DFT results

Within r²SCAN+rVV10, rhombohedral LaAuCu2 (space group R3m) (remark: doubtful: it includes the strain energy of another functional's geometry) is found to have an energy of formation of -0.35 eV per atom.
An isolated sheet of rhombohedral Cu2MoBr6 (space group R-3) (1L) was studied in r²SCAN+D3(BJ), where its energy of formation equals -0.63 eV per atom.
tetragonal NiCu2Al3 (space group P4/mmm) was studied in r²SCAN, where its energy of formation equals -0.38 eV per atom.
monoclinic La2AgGa10 (space group C2/m) was studied in HSE (remark: doubtful: it includes the strain energy of another functional's geometry), where its energy of formation equals -0.45 eV per atom.
Ca2IrRhZn4 (space group Amm2) was studied in optB88-vdW (remark: doubtful: it includes the strain energy of another functional's geometry), where its energy of formation equals -0.45 eV per atom.
Within N12, tetragonal BaCaTe4 (space group P4/nbm) (remark: doubtful: it includes the strain energy of another functional's geometry) is found to have an energy of formation of -1.02 eV per atom.
Within HSE, orthorhombic Ag2HgGeS2Te2 (space group Fmm2) (remark: doubtful: it includes the strain energy of another functional's geometry) is found to have an energy of formation of -0.21 eV per atom.
tetragonal ZrTiPd (space group P4/mmm) was studied in HSE (remark: doubtful: it includes the strain energy of another functional's geometry), where its energy of formation equals -0.51 eV per atom.
HgZn2O3 (space group Fdd2) was studied in r²SCAN, where its energy of formation equals -1.14 eV per atom.
Within rSCAN, BaPtAuAsSb (space group P4/nmm) (remark: doubtful: it includes the strain energy of another functional's geometry) is found to have an energy of formation of -0.76 eV per atom.
Within AM05, hexagonal ZrMn6AlSn5 (space group P-6m2) (remark: doubtful: it includes the strain energy of another functional's geometry) is found to have an energy of formation of -0.18 eV per atom.
monoclinic Li2SnS3 (space group Cc) was studied in rSCAN (remark: doubtful: it includes the strain energy of another functional's geometry), where its energy of formation equals -1.06 eV per atom.
Ag3Sb (space group P63/mmc) was studied in PBEsol+D3 (remark: doubtful: it includes the strain energy of another functional's geometry), where its energy of formation equals 0.07 eV per atom. Experimentally, Ag3Sb (phase not stated) has a formation enthalpy of -0.0596 eV/atom (298 K).
Within HSE, Cd4ZnHgSe5Te (space group Cm) is found to have an energy of formation of -0.66 eV per atom.
tetragonal TaPd2 (space group I4/mmm) was studied in GGA-PBEsol, where its energy of formation equals -0.46 eV per atom.
Within GGA-PBEsol, tetragonal CsRb3Pd2H8 (space group P-4) is found to have an energy of formation of -0.31 eV per atom.
Within HSE, cubic Ba2MgMoO6 (space group Fm-3m) is found to have an energy of formation of -2.72 eV per atom.
Within HSE, Hf4Ta4MnRu7 (space group P-43m) (remark: doubtful: it includes the strain energy of another functional's geometry) is found to have an energy of formation of -0.60 eV per atom.
Within DFT-LDA, tetragonal Y2CoAl4Ge2 (space group I4/mmm) (remark: doubtful: it includes the strain energy of another functional's geometry) is found to have an energy of formation of -0.72 eV per atom.
Within MACE-MPA-0 (machine-learned potential), LiCdTi2Al2Ga2 (space group Fmm2) is found to have an energy of formation of -0.28 eV per atom.
tetragonal In2ScAg2Pd (space group I4/mmm) was studied in MACE-MPA-0 (machine-learned potential) (remark: doubtful: it relaxed to a cell whose proportions differ from the given one's by over 8%), where its energy of formation equals -0.33 eV per atom.
monoclinic GdBiS3 (space group Cm) was studied in r²SCAN (remark: doubtful: it includes the strain energy of another functional's geometry), where its energy of formation equals -1.28 eV per atom.
monoclinic Al3TeSe3 (space group Pm) was studied in SG4 (remark: doubtful: it includes the strain energy of another functional's geometry), where its energy of formation equals -0.59 eV per atom.
Within PET-OMat-S (machine-learned potential), Rh4Ni (space group I4/mmm) is found to have an energy of formation of 0.03 eV per atom.